formula, space group, case, method, remark, result
ordered Sn1.5Si2.5GeC3, No. 1, "phosphorus substitutional on carbon (site 4 of 6), 1 in 12", HSE06, "doubtful: the cells may differ in a second way, such as a distortion that only some of them made, so their differences needn't come from the stated change", average DOS within approximately ±0.4 eV of the Fermi level 0.139 states/eV per atom
ZnCuLaMg, No. 216, "gold substitutional on magnesium, 1 in 8", r²SCAN+SOC, -, average DOS within approximately ±0.4 eV of the Fermi level 0.530 states/eV per atom
Sn2GeSi11, No. 1, "gallium substitutional on tin (next to 2 Si and 2 Sn), 1 in 4", HSE06, -, average DOS within approximately ±0.4 eV of the Fermi level 0.028 states/eV per atom
SnPdHf, No. 186, "zirconium substitutional on hafnium, 1 in 12", r2SCAN, -, average DOS within approximately ±0.4 eV of the Fermi level 0.224 states/eV per atom
Hf2Ta4C5, C2/m, "B substituting for C (next to 6 Hf), 1 in 15", rev-vdW-DF2, -, average DOS within approximately ±0.4 eV of the Fermi level 0.356 states/eV per atom
Y2PdAs2, P63mc, "Ni substituting for Pd, 1 in 8", r²SCAN+rVV10, -, average DOS within approximately ±0.4 eV of the Fermi level 0.199 states/eV per atom
ZnTiSc2N, No. 10, -, PBEsol, -, average DOS within approximately ±0.4 eV of the Fermi level 0.593 states/eV per atom
Ta, Im-3m, "Co substituting for Ta, 1 in 32", HSE06, doubtful, average DOS within approximately ±0.4 eV of the Fermi level 0.951 states/eV per atom
ordered ZrTe0.5Se0.5, No. 26, -, r2SCAN, -, average DOS within approximately ±0.4 eV of the Fermi level 0.395 states/eV per atom; VRH shear modulus G 48.76 GPa; E_Hill 124.5 GPa; maximum zone-centre vibrational frequency of the computational cell 231.0 1/cm; Poisson's ratio (Voigt–Reuss–Hill average) 0.276; v_L (polycrystal) 4.732 km s⁻¹
Zn3GeSb4, No. 121, -, SCAN+rVV10, -, average DOS within approximately ±0.4 eV of the Fermi level 0.446 states/eV per atom
SnAu3Ag, No. 8, -, WC, -, average DOS within approximately ±0.4 eV of the Fermi level 0.285 states/eV per atom
GaZn2CuSe4, No. 160, "neutral selenium vacancy (next to 1 Ga and 3 Zn), 32-atom cell", LDA, -, average DOS within approximately ±0.4 eV of the Fermi level 0.203 states/eV per atom
Hg2PoTe, P4/mmm, "Sn substituting for Po, 1 in 8", r²SCAN+SOC, -, average DOS within approximately ±0.4 eV of the Fermi level 0.523 states/eV per atom
Rh3Cr2, No. 139, -, r2SCAN, -, average DOS within approximately ±0.4 eV of the Fermi level 0.984 states/eV per atom
Al3Ni2U, No. 65, "neutral nickel on the uranium site, 36-atom cell", PBEsol, -, average DOS within approximately ±0.4 eV of the Fermi level 1.150 states/eV per atom; spin polarization ratio near the Fermi energy 8.23 %; total magnetic moment per cell 1.527 μB; highest spin magnetic moment among all atomic sites 1.617 μB
HfW3C4, P-1, "Nb substituting for W (site 2 of 2), 1 in 12", PBEsol, "doubtful: the cells may differ in a second way, such as a distortion that only some of them made, so their differences needn't come from the stated change", average DOS within approximately ±0.4 eV of the Fermi level 0.317 states/eV per atom
Ti2NiB2, P4/mbm, "Cu substituting for Ni, 1 in 8", HSE12s, -, average DOS within approximately ±0.4 eV of the Fermi level 0.367 states/eV per atom
Al5Ni2Pt2Ru, No. 99, "tin substitutional on aluminum (site 2 of 5), 20% Sn", PBEsol, -, average DOS within approximately ±0.4 eV of the Fermi level 0.406 states/eV per atom
ordered Ba1.5Sr1.5Mg, No. 12, -, PBEsol, -, average DOS within approximately ±0.4 eV of the Fermi level 1.271 states/eV per atom
In2NiY6, No. 189, "neutral interstitial yttrium, 27-atom cell", r2SCAN, -, average DOS within approximately ±0.4 eV of the Fermi level 1.093 states/eV per atom
Ga5CoU, No. 123, "iridium substitutional on cobalt, 1 in 4", LDA, -, average DOS within approximately ±0.4 eV of the Fermi level 0.878 states/eV per atom
Cu3NiMg2, No. 166, -, HSE06, -, average DOS within approximately ±0.4 eV of the Fermi level 0.272 states/eV per atom
HfV6Ga6, Immm, "neutral V vacancy (site 1 of 2), 26-atom cell", r2SCAN, -, average DOS within approximately ±0.4 eV of the Fermi level 0.805 states/eV per atom
MgAg2Zn6, C2/m, -, r2SCAN, -, average DOS within approximately ±0.4 eV of the Fermi level 0.250 states/eV per atom